First-principles data

NaEuHgSb (space group F-43m) was studied in r2SCAN+rVV10, where its net spin moment equals 1.8 μ_B/atom.

Ni₆SnTeSe (space group I4mm, #107) was studied in r²SCAN, where its net spin moment equals 0.0 μ_B/atom.

Within r2SCAN+U, Na₃PuO₄(OH)₂ (space group Fdd2, #43) is found to have a net spin moment of 0.1 μ_B/atom.

Y₆Au₂S (space group P2₁/c, #14) was studied in r²SCAN, where its net spin moment equals 0.1 μ_B/atom.

C20H24CuN2O4 (space group P-1) was studied in r2SCAN+rVV10, where its net spin moment equals 0.0 μ_B/atom.

Within r²SCAN, Fe₂Al (space group Immm, #71) is found to have a net spin moment of 1.7 μ_B/atom.

Within r²SCAN, Li₃PuS₄ (space group P2/c, #13) is found to have a net spin moment of 0.0 μ_B/atom.

Pt₂CrSe₆ (space group C2/m, #12) was studied in r2SCAN+rVV10, where its net spin moment equals 0.3 μ_B/atom.

Within r2SCAN+U+rVV10, MgMnCl₄ (space group R-3m, #166) is found to have a net spin moment of 0.8 μ_B/atom.

Within r²SCAN, Sr₂TiPt₄Sn₃ (space group P-4m2, #115) is found to have a net spin moment of 0.0 μ_B/atom.

Within r²SCAN, Pb2YbSbO6 (space group C2/m) is found to have a net spin moment of 0.1 μ_B/atom.

Within r²SCAN, Fe₂ZrAl (space group Fm-3m, #225) is found to have a net spin moment of 0.0 μ_B/atom.

Within r2SCAN+rVV10, Ta2NbSe2S4 (space group P3m1) is found to have a net spin moment of 0.3 μ_B/atom.

Ni₆PdPt (space group P4/mmm, #123) was studied in r²SCAN, where its net spin moment equals 0.7 μ_B/atom.

SrPdF5 (space group C2/c) was studied in r²SCAN, where its net spin moment equals 0.0 μ_B/atom.

Within r²SCAN, VRh₄Ge₂ (space group R-3m, #166) is found to have a net spin moment of 0.0 μ_B/atom.

Ag₄HgF₁₂ (space group Immm, #71) was studied in r²SCAN, where its net spin moment equals 0.0 μ_B/atom.

Within r2SCAN+U, Ba₂Ti₂O₅ (space group P4/mmm, #123) is found to have a net spin moment of 0.0 μ_B/atom.

CsNpVCl₆ (space group P312, #149) was studied in r2SCAN+U+rVV10, where its net spin moment equals 0.0 μ_B/atom.

Fe₃Al₁₃ (space group R3c, #161) was studied in r²SCAN, where its net spin moment equals 0.0 μ_B/atom.

MnTa2O6 (space group Pbcn) was studied in r2SCAN+U, where its net spin moment equals 0.0 μ_B/atom.

C₁₀H₁₄CoN₄O₈ (space group P-1, #2) was studied in r2SCAN+rVV10, where its net spin moment equals 0.1 μ_B/atom.

Within r²SCAN, V₁₂IrSn₃ (space group Pmmm, #47) is found to have a net spin moment of 0.0 μ_B/atom.

Within r2SCAN+U+rVV10, Co₃TeI₇ (space group P1, #1) is found to have a net spin moment of 0.0 μ_B/atom.